| compound | system | theory | remark | average cation Bader charge in cation layer 1 (counted from the surface with the higher vacuum level) [e] | average cation Bader charge in cation layer 2 (counted from the surface with the higher vacuum level) [e] | average cation Bader charge in cation layer 3 (counted from the surface with the higher vacuum level) [e] | average cation Bader charge in cation layer 4 (counted from the surface with the higher vacuum level) [e] | average cation Bader charge in cation layer 5 (counted from the surface with the higher vacuum level) [e] | average cation Bader charge in cation layer 6 (counted from the surface with the higher vacuum level) [e] |
|---|---|---|---|---|---|---|---|---|---|
| freestanding Hf<sub>0.5</sub>Zr<sub>0.5</sub>O<sub>2</sub> membrane with (010) faces and 6 cation layers, derived from the antipolar orthorhombic Pbca polymorph | Miller indices referred to a 10.0 × 5.2 × 5.1 Å cell, alternating Hf and Zr planes, 2 O each replaced by 2 F per surface per 51 Å² cell | r2SCAN+rVV10 | not checked against measurements | 2.69 | 2.67 | 2.67 | 2.67 | 2.67 | 2.69 |